{"compound": "ligand-transfer intermediate in the gas-phase reaction Rh(CH3)F5 + Al(CH3)3 → Rh(CH3)2F4 + Al(CH3)2F", "system": "quartet, whose only reacting bonds are the old Al-C and the new Al-F, off the path", "method": "ωB97X-D3(BJ)", "Al–F separation for the bond created by the reaction [Å]": 1.67, "Al-F MBO (bond formed on reaction)": 1.04}
{"compound": "AlF3···CH3C(O)OH reactant complex on the gas-phase protonolysis pathway to Al(CH3C(O)O)F2 + HF", "system": "total electron spin 0", "method": "ωB97X-D3(BJ)", "r(Al–F) of the scissile bond [Å]": 1.71, "Mayer bond order of the Al–F bond broken in the reaction": 0.86, "r(H–O) of the scissile bond [Å]": 1.01, "Mayer bond order of the H–O bond broken in the reaction": 0.85, "Al–O separation for the bond created by the reaction [Å]": 1.87, "Al-O MBO (bond formed on reaction)": 0.64}